Formula  Symmetry  Case  Functional  Remark  Hole mass (harmonic mean over directions) [m_e]  measured
SnSiO$_4$  P6$_3$mc  in the unit cell of SiGeO$_4$  GGA-PBE  doubtful  3.158  -
Fe$_2$Si$_3$  P$\bar{4}$c2  +1.5% [100] uniaxial strain, lateral dimensions fixed  GGA-PBEsol  doubtful: the gap is so narrow that the bands may be inverted  0.587  -
wurtzite CuCl  P63mc  -  DFT-LDA  -  0.735  CuCl (F-43m): hole mass 2 m_e
GeSiO$_4$  P6$_3$  -  GGA-PBEsol  -  2.130  -